{"compound": "β-gallium sesquioxide", "system": "Zn–In complex (Zn_Ga–In_Ga), charge -1, on the Ga site with 6 O at 1.94 to 2.07 Å, atom: In with 6 O at 2.09 to 2.21 Å, part of the defect", "method": "DFT (r2SCAN)", "QTAIM atomic charge of In in the ground state [e]": 1.97}
{"compound": "gas-phase dissociative ionization e⁻ + LaEt2(NH2) → LaEt(NH2) + C2H5⁺ + 2 e⁻", "method": "B2GP-PLYP-D3(BJ)//ωB97X-D3(BJ)", "remark": "not checked against measurements", "thermochemical onset at 0 K [eV]": 10.65}
{"compound": "BP (F-43m) with C replacing 1.56% of the P atoms (6.7×10²⁰ cm⁻³)", "system": "periodic array of neutral dopants, at the undoped r2SCAN lattice", "method": "DFT (r2SCAN)", "remark": "not checked against measurements", "average linear lattice strain if the cell were allowed to relax [%]": -0.250, "linear lattice dilation per unit dopant density [Å³]": -3.74, "calculated ΔE_g from dopant-induced strain only [eV]": -0.010}
{"compound": "α-cristobalite SiO2(101) with 4.9 single silanols per nm²", "system": "band of the Si-O stretch of OH bonded to Si (mixed with the bend of CH bonded to two C and Hf; the lower in wavenumber of 2 such; 2 modes per cell) at the reacting site after the step O-H* + HfCp(NMe2)3 → O-Hf(C5H5)(NMe2)2* + HNMe2, 1.6 nm² cell", "method": "DFT (PBEsol)", "remark": "not checked against measurements; the product may have lower forms; rough, from few k-points", "sum of the two in-plane components of the infrared intensity per cell [km/mol]": 160}
{"compound": "the reaction Al(CH3)Cl2* → Al(CH3)Cl* + Cl* on Co(0001)", "method": "harmonic transition-state theory on r2SCAN+rVV10//rev-vdW-DF2", "remark": "the same calculation in rev-vdW-DF2 missed its lab check on barriers; further bonds break past the saddle", "reactive sticking coefficient at 300 °C (log10)": 0.0}
{"compound": "gaseous Rh(NH2)2", "system": "name: diamidorhodium", "method": "binary-encounter-Bethe (BEB) theory on G0W0 levels//ωB97X-D3(BJ)", "remark": "not checked against measurements", "total EI cross section (50 eV) [Å²]": 12.7, "total EI cross section (70 eV) [Å²]": 13.3, "total EI cross section (100 eV) [Å²]": 13.0, "total EI cross section (200 eV) [Å²]": 10.6, "total EI cross section (500 eV) [Å²]": 6.32, "total EI cross section (1000 eV) [Å²]": 3.86}
{"compound": "hydroxylated w-ZnO(0001) with a bridging OH coverage of 5.6 nm⁻²", "system": "O atom (bonded to C, and to Zn of the surface; accepting an H bond from O; one of 2 alike) of intact adsorbed CO2, coverage 0.92 per nm²", "method": "HSE06 ΔSCF on r2SCAN+rVV10 geometries", "remark": "the slab has an unscreened polarization field; the slab's own field lowers the top's lines by roughly 0.2 eV against the substrate's; a bond of the surface opens", "binding energy E_b of the oxygen 1s level with respect to the vacuum level of the surface without adsorbates (calibrated to one measured line) [eV]": 534.36, "ΔBE(O 1s) vs. the substrate peak [eV]": 1.24}
{"compound": "elementary step Rh(cyclo[CCHCHCHCH])(COD)* → Rh(COD)* + cyclo[CCHCHCHCH]* over Rh(111)", "system": "cod: 1,5-cyclooctadiene", "method": "harmonic transition-state theory on r2SCAN+rVV10//rev-vdW-DF2", "remark": "the same calculation in rev-vdW-DF2 missed its lab check on barriers; an adsorbate's ring lies on the surface, and has nearly left its metal; the slab's lower magnetic state isn't used", "log10 k_f(200 °C) in s⁻¹": 5.5, "log10 k_f(300 °C) in s⁻¹": 6.8, "log10 k_f(400 °C) in s⁻¹": 7.7}
{"compound": "fluorinated (001) surface of monoclinic HfO2 with a bridging F coverage of 7.6 nm⁻²", "system": "surface Hf atom (bonded to 4 O and 2 F, and to O of the adsorbate; 1.1 Å below the adsorbate-free surface's top heavy atom) beside intact adsorbed O3, coverage 0.95 per nm²", "method": "PBEsol ΔSCF on r2SCAN+rVV10 geometries", "remark": "its lab check passed, but had no case like this; one of several forms of this termination; the surface is metastable, as it has a lower form; its calibration, in a metal, may not carry over; less sure for a transition metal in a compound", "binding energy E_b of the hafnium 4f7/2 level with respect to the vacuum level of the surface without adsorbates (calibrated to one measured line) [eV]": 22.31}
{"compound": "bare Si0.5Ge0.5(100), with buckled dimers (p(2×2))", "system": "O atom (bonded to 2 Si of the surface; one of 3 alike) of reacted O3 (split into 3 × O (on Si)), coverage 0.82 per nm²", "method": "HSE06 ΔSCF on r2SCAN+rVV10 geometries", "remark": "not checked against measurements; one random arrangement of the alloy; other products may be lower", "O 1s core-electron binding energy shift (ΔCEBE) relative to O bound to O in an isolated O3 molecule [eV]": -5.82}
{"compound": "amorphous gallium zinc oxide with an atomic Ga:Zn ratio of 1:1", "system": "Ga atom (neighbours O at 1.86, 1.89, 2.02 and 2.21 Å; H at 1.59 Å; nearest metal Ga at 2.84 Å; 1.59 Å from the defect) at an O vacancy holding two H (charge 0; as two H on metals; the missing O was bonded to 2 Ga and 1 Zn; nearest metals Ga at 1.8 Å, Ga at 2.1 Å, Zn at 2.1 Å, Ga at 3.5 Å and Zn at 3.7 Å)", "method": "DFT (r2SCAN)", "remark": "not checked against measurements; a learned potential made the glass; with the core hole its sign may differ", "initial-state ΔBE(Ga 1s) vs. the Ga mean in the defect-free film [eV]": 0.50, "ΔE_B(Ga 1s, initial state) with respect to the same site in the defect-free cell [eV]": 0.29}
{"compound": "loss of H from Si3H8* giving SiH3SiHSiH3* + H* on Si-terminated MnP-type RhSi(011), axes b < a < c, pre-dosed with 12.6 Si per nm²", "system": "1.58 nm² cell", "method": "harmonic transition-state theory on optB88-vdW//rev-vdW-DF2", "remark": "the same calculation in rev-vdW-DF2 missed its lab check on clean surfaces' barriers; the search may have missed a lower arrangement of the layer", "log10 k_f(200 °C) in s⁻¹": 9.3, "log10 k_f(300 °C) in s⁻¹": 9.7, "log10 k_f(400 °C) in s⁻¹": 10.0, "log10 of the site-normalized backward rate constant in s⁻¹ at unit coverages, 300 °C": 3.5, "reactive sticking coefficient at 300 °C (log10)": -1.0}
{"compound": "amorphous indium zinc oxide with an atomic In:Zn ratio of 1:1", "system": "O atom (bonded to 4 In at 2.08 to 2.59 Å), defect-free, quenched sample 5", "method": "HSE06 on r2SCAN geometries", "remark": "such values missed their lab check; a learned potential made the glass", "¹⁷O quadrupole coupling C_Q (eQV_zz/h) [MHz]": 2.86}
{"compound": "α-aluminum(III) oxide", "system": "vacancy–Hf complex (Va_O–Hf_Al), charge -2, spin 1/2, about C1 symmetry", "method": "DD-PBE0 on HSE06 geometries", "sum of Al atomic spin populations [electrons]": 0.30, "sum of Hf atomic spin populations [electrons]": 0.44, "sum of O atomic spin populations [electrons]": 0.26}
{"compound": "reaction Ir(CH2CHCH2)(CO)3* + O* → Ir(CH2CCH2)(CO)3* + OH* on Ir(211) precovered with 7.7 O per nm²", "system": "1.82 nm² cell", "method": "rev-vdW-DF2", "remark": "this method missed its lab check on clean surfaces' barriers; an adsorbed state may be short-lived; it may split as it lands; the barrier may be too high, as the path starts above the reactants' lowest state", "activation barrier from reactants adsorbed at infinite separation [eV]": 1.87}
{"compound": "GaN (gallium mononitride)", "system": "Ir substituting for Ga (Ir_Ga), charge 0, spin 1, about Cs symmetry, nucleus: N with 3 Ga at 1.92 to 1.93 Å and 1 Ir at 2.13 Å, 2.13 Å from the atom with the most spin", "method": "r2SCAN on HSE06 geometries", "¹⁴N nuclear quadrupole coupling constant [MHz]": 0.30, "N↑ − N↓ in the atom's Voronoi cell [electrons]": 0.204}
{"compound": "In2O3 in the amorphous state", "system": "O atom (bonded to 4 In at 2.12 to 2.23 Å) (the lower in coupling of 2 such), defect-free, quenched sample 7", "method": "HSE06 on r2SCAN geometries", "remark": "such values missed their lab check; a learned potential made the glass", "¹⁷O quadrupole coupling C_Q (eQV_zz/h) [MHz]": -1.98}
{"compound": "2H-WS2", "space_group": "P63/mmc", "system": "C on S's site, 2H polytype, at the measured lattice, charge -2, C3v symmetry, local vibrational mode: the highest of 3, 2-fold degenerate", "method": "DFT (r2SCAN)", "change in harmonic wavenumber when the defect's carbon-12 atom is replaced by carbon-13 [cm⁻¹]": -24.3}
{"compound": "gas-phase ligand exchange MoO2F2 + Al(N(CH3)2)3 → MoO2(N(CH3)2)F + Al(N(CH3)2)2F", "method": "ωB97X-D3(BJ)", "entropy of reaction at 298 K and 1 bar [J/(mol K)]": 24.4, "zero-point energy correction to the reaction enthalpy [kJ/mol]": 0.9}
{"compound": "rearranged form of amorphous InGaZnO4 with OH, then modified (OH replaced by Br: 5.2 per nm²)", "system": "recoil ejection of GaBr from the surface, kick along the outward normal to the group GaBr as a whole with ligands that it shared with its neighbours, which has 4 Ga-O and 1 Br-In bonds to the surface and whose Ga lies 2.33 Å below the highest atom, 1.16 nm² cell at 0 K", "method": "DFT (r2SCAN)", "remark": "a learned potential made the glass; on a coarse k-mesh that may miss the band edges", "calculated slab E_g before the momentum kick [eV]": 2.11}
{"compound": "hexagonal germanium(IV) oxide", "system": "oxygen divacancy (Va_O–Va_O), charge +2, atom: O with 3 Ge at 1.88 to 1.92 Å, 1.9 Å from the defect", "method": "HSE06 ΔSCF on r2SCAN geometries", "remark": "such values missed their lab check; an unsure alignment", "O 1s binding energy shift with respect to the pristine bulk [eV]": 2.39}
{"compound": "monoclinic zirconium(IV) oxide", "space_group": "P2_1/c, monoclinic", "system": "Nb–La complex (Nb_Zr–La_Zr), charge -1, spin 1/2, about C1 symmetry, nucleus: Nb with 7 O at 1.98 to 2.29 Å, part of the defect and with the most spin", "method": "r2SCAN on HSE06 geometries", "N↑ − N↓ in the atom's Voronoi cell [electrons]": 0.714}
{"compound": "clean Si(001)-2×1, strained by +1.5% in its plane", "system": "reaction Ge2H6(g) → GeH3* + GeH3* (dissociative adsorption; the two halves go to facing atoms of two dimer rows) at whichever two nearby dimer atoms give the lowest path (bare Si and bare Si), 2.44 nm² cell", "method": "transition-state theory on r2SCAN+rVV10", "remark": "this method missed its lab check on barriers; a barrierless path may exist; a spin crossing wasn't calculated; the path was followed in a higher electronic state", "base-10 logarithm of the rate constant (s⁻¹) at 800 °C, with the adsorbed state as the initial state": 9.8, "base-10 logarithm of the rate constant (s⁻¹) at 1000 °C, with the adsorbed state as the initial state": 10.4}
{"compound": "Bi on Ru's site in amorphous Ru50Ti50", "system": "mean over sites", "method": "DFT (r2SCAN)", "remark": "not checked against measurements; a learned potential made the glass; some hops end in hardly any well; only 2 sites gave a value; sites were chosen for an easy hop of the host's atom", "E_m into a neighbouring V_Ru [eV]": 0.49}
{"compound": "reaction SiHCl3* → SiHCl2* + Cl* on Ru/Si-terminated CsCl-type RuSi(110) precovered with 7.2 Cl per nm²", "system": "0.97 nm² cell", "method": "harmonic transition-state theory on rev-vdW-DF2", "remark": "this method missed its lab check on clean surfaces' barriers; the layer rearranges into a higher form than its reference, and a lower one may exist; an adsorbed state may be short-lived; the surface itself rearranges; DFT didn't follow the whole path", "log10 of the site-normalized backward rate constant in s⁻¹ at unit coverages, 300 °C": 1.5}
{"compound": "a Si dangling bond (backed by three C) with N in place of the Si near the interface of SiO2 on the polar faces of 4H-SiC (model 2)", "system": "0.8 Å into the 4H-SiC from interface 1, the Si face, (0001), of 4H-SiC against SiO2", "method": "hybrid DFT (HSE06)", "remark": "one site in one model; this method missed its lab check", "Fermi-contact term A_iso for N-14, atom of highest spin density, q = -1 [MHz]": 56.2}
{"compound": "atomic F on the Si-terminated PtSi(011) surface", "system": "axes b < a < c, the most weakly bound atom of an adsorbed layer of 5.1 F atoms/nm² (4 per cell), with the others left on the surface, most stable site", "method": "rev-vdW-DF2", "max. host atom displacement (combined effect of all F in the cell) [Å]": 0.07, "host-lattice strain energy per cell due to all F atoms [eV]": 0.13}
{"compound": "3C-carborundum", "system": "vacancy–P complex (Va_Si–P_Si), 3C polytype, charge 0, spin 3/2, about Cs symmetry, nucleus: C with 1 P at 1.75 Å and 2 Si at 1.86 Å, 3.4 Å from the atom with the most spin", "method": "r2SCAN on HSE06 geometries", "remark": "in a test radical the isotropic part was over 25% off the all-electron value", "carbon-13 contact hyperfine coupling [MHz]": 50.8, "axial component b of the carbon-13 hyperfine tensor (A∥ = a + 2b) [MHz]": 12.0}
{"compound": "HfSiO4 (hafnium(IV) silicate)", "space_group": "I4_1/amd, tetragonal", "system": "Co substituting for Hf (Co_Hf), in its lowest form at each charge", "method": "hybrid DFT (HSE06)", "remark": "the supercell may bias an open shell's anisotropy; not checked against measurements", "thermodynamic transition level ε(-1/-2) relative to the valence band maximum at a hydrostatic volumetric strain of -1.5% [eV]": 2.653, "thermodynamic transition level ε(-1/-2) relative to the valence band maximum at a hydrostatic volumetric strain of +1.5% [eV]": 2.368, "defect level E(-1/-2) − E_v, (001) biaxial strain of -2% [eV]": 2.806, "defect level E(-1/-2) − E_v, (001) biaxial strain of +2% [eV]": 2.196, "Fermi level above E_V at which the stable charge state changes between -1 and -2, for the lowest-energy defect orientation at -1% strain under uniaxial stress along [100] [eV]": 2.595, "Fermi level above E_V at which the stable charge state changes between -1 and -2, for the lowest-energy defect orientation at +1% strain under uniaxial stress along [100] [eV]": 2.448}
{"compound": "AlN (aluminium nitride)", "system": "Ir substituting for Al (Ir_Al), net spin 2 μB at charge 0 and 3 μB at charge -1", "method": "HISS", "remark": "from an extrapolated curve; such barriers missed their lab check, and real ones can be far lower", "hole capture barrier E_b (classical, CCD, initial charge state q = -1) [eV]": 2.04}
{"compound": "Ge (germanium)", "system": "Sb–P complex (Sb_Ge–P_Ge), net spin 1 μB at charge +1 and 0 μB at charge 0", "method": "DD-r2SCAN", "remark": "one charge is never the lowest (negative U); it has rearranged away from the named sites; the pair isn't bound at some charges", "(+/0) level relative to the valence band maximum [eV]": 0.32, "(+/0) level's depth below the conduction band minimum [eV]": 0.38}
{"compound": "bare Cu(100)", "system": "band of the symmetric C-H stretch of CH3 bonded to Si (3 modes per cell) at the reacting site after the step SiMe3(NMe2) → SiMe3* + NMe2*, 1.0 nm² cell", "method": "rev-vdW-DF2", "remark": "such values missed their lab check in r2SCAN+rVV10; the product may have lower forms", "harmonic vibrational frequency (intensity-weighted average) [cm⁻¹]": 2899}